[B2GP-PLYP-D3(BJ)//ωB97X-D3(BJ)] gaseous ZrO, name: zirconium monoxide (remark: this method's mean absolute error is over its lab check's limit; a ground state's spin is unsure): adiabatic ionisation potential (AIP) = 6.76 eV